First-principles data

Sc2MoRh9 [P4/mmm]
functional: r²SCAN
width of the photon-energy range with hyperbolic dispersion: 0.00 eV
average interband dielectric loss factor ε″ over the 800–2500 nm band: 61

La2Pd5Al3 [Ibam, No. 72]
functional: r²SCAN
width of the photon-energy range with hyperbolic dispersion: 0.00 eV
average interband dielectric loss factor ε″ over the 800–2500 nm band: 43

Ag5Zn4Al [P4/mmm]
functional: r²SCAN
width of the photon-energy range with hyperbolic dispersion: 0.00 eV
average interband dielectric loss factor ε″ over the 800–2500 nm band: 12

YAg3Al2 [Cmmm, No. 65]
functional: r²SCAN
width of the photon-energy range with hyperbolic dispersion: 0.00 eV
average interband dielectric loss factor ε″ over the 800–2500 nm band: 23

Y4BiS2 [Cmcm]
functional: r²SCAN+rVV10
width of the photon-energy range with hyperbolic dispersion: 0.00 eV
average interband dielectric loss factor ε″ over the 800–2500 nm band: 31

NbRh [Pmma, No. 51]
functional: r²SCAN
width of the photon-energy range with hyperbolic dispersion: 0.00 eV
average interband dielectric loss factor ε″ over the 800–2500 nm band: 57

Ni4Zn3Ga2 [C2/m, No. 12]
functional: r²SCAN
width of the photon-energy range with hyperbolic dispersion: 0.00 eV
average interband dielectric loss factor ε″ over the 800–2500 nm band: 25

Zr4C2BiP [P-6m2, No. 187]
functional: r²SCAN
width of the photon-energy range with hyperbolic dispersion: 0.01 eV
average interband dielectric loss factor ε″ over the 800–2500 nm band: 41

MnNiCu2 [I-4m2, No. 119]
functional: r²SCAN
width of the photon-energy range with hyperbolic dispersion: 0.00 eV
average interband dielectric loss factor ε″ over the 800–2500 nm band: 16

Sr4GeP [P4/mmm, No. 123]
functional: r²SCAN
width of the photon-energy range with hyperbolic dispersion: 0.00 eV
average interband dielectric loss factor ε″ over the 800–2500 nm band: 1.3

Mg6Rh2Pd [P-3m1, No. 164]
functional: r²SCAN
width of the photon-energy range with hyperbolic dispersion: 0.00 eV
average interband dielectric loss factor ε″ over the 800–2500 nm band: 36

ordered Ba0.5Sr0.5Pd5 [Pmmm, No. 47]
functional: r²SCAN
width of the photon-energy range with hyperbolic dispersion: 0.00 eV
average interband dielectric loss factor ε″ over the 800–2500 nm band: 34

CaAgSn2 [Cmcm, No. 63]
functional: r²SCAN
width of the photon-energy range with hyperbolic dispersion: 0.00 eV
average interband dielectric loss factor ε″ over the 800–2500 nm band: 29

Mg5Ga4Ge [P4/mmm, No. 123]
functional: r²SCAN
width of the photon-energy range with hyperbolic dispersion: 0.10 eV
average interband dielectric loss factor ε″ over the 800–2500 nm band: 26

La3Cu4Ag2 [C2/m, No. 12]
functional: r²SCAN
width of the photon-energy range with hyperbolic dispersion: 0.00 eV
average interband dielectric loss factor ε″ over the 800–2500 nm band: 43

Y4Rh2IrCu [P4/mmm, No. 123]
functional: r²SCAN
width of the photon-energy range with hyperbolic dispersion: 0.00 eV
average interband dielectric loss factor ε″ over the 800–2500 nm band: 34

BaCaGa [P4/nmm, No. 129]
functional: r²SCAN
width of the photon-energy range with hyperbolic dispersion: 0.00 eV
average interband dielectric loss factor ε″ over the 800–2500 nm band: 15

Mg4Rh2Cu [R-3m, No. 166]
functional: r²SCAN
width of the photon-energy range with hyperbolic dispersion: 0.00 eV
average interband dielectric loss factor ε″ over the 800–2500 nm band: 40

Sr2Ir3AuGe4 [P-4m2, No. 115]
functional: r²SCAN
width of the photon-energy range with hyperbolic dispersion: 0.00 eV
average interband dielectric loss factor ε″ over the 800–2500 nm band: 45

Sc2Zr3 [R-3m]
functional: r²SCAN
width of the photon-energy range with hyperbolic dispersion: 0.00 eV
average interband dielectric loss factor ε″ over the 800–2500 nm band: 44

NiGa [C2/m, No. 12]
functional: r²SCAN
width of the photon-energy range with hyperbolic dispersion: 0.00 eV
average interband dielectric loss factor ε″ over the 800–2500 nm band: 34

Ba3Pt4Zn2In2 [P-3m1, No. 164]
functional: r²SCAN
width of the photon-energy range with hyperbolic dispersion: 0.00 eV
average interband dielectric loss factor ε″ over the 800–2500 nm band: 30

Ca2Mg3Pt2Sn [Cm]
functional: r²SCAN
width of the photon-energy range with hyperbolic dispersion: 0.00 eV
average interband dielectric loss factor ε″ over the 800–2500 nm band: 42

Mg2Pt3Ga2 [R-3m, No. 166]
functional: r²SCAN
width of the photon-energy range with hyperbolic dispersion: 0.14 eV
average interband dielectric loss factor ε″ over the 800–2500 nm band: 21